Calculated properties

| Crystal | System | Theory | Remark | Initial-state O 1s binding-energy shift (relative to its element's mean in the defect-free film) [eV] | Initial-state O 1s binding-energy shift (relative to the same atom without the defect) [eV] |
|---|---|---|---|---|---|
| amorphous InGaZnO4 quenched at 3 K/ps | O atom (bonded to 1 In and 2 Ga; 2.60 Å from the defect) at interstitial H (charge -1; as a hydroxyl; nearest metals Ga at 2.4 Å, In at 2.6 Å, Ga at 2.7 Å, Ga at 2.9 Å and Zn at 3.1 Å) | r²SCAN | not checked against measurements; a learned potential made the glass; metals trap two of the electrons, and in HSE06 such forms are almost never as stable as charge +1; without the cell's charged background, about 0.2 eV higher per unit of positive charge; with the core hole its sign may differ | 0.08 | -0.17 |